Calculated properties

Q: What does r²SCAN+rVV10 give for the reaction TiCl4 → TiCl3* + Cl* at a full inhibitor layer of acetylacetone (enol) (bound by Hacac → C5H7O2* + ½ H2; 3.4 per nm²) on bare TiN(100) (1.78 nm² cell)?
A: The shorter of the two reacting Ti-Cl distances at the TS is 2.47 angstrom and the longer forming-or-breaking Ti-Cl distance at the TS is 2.93 angstrom.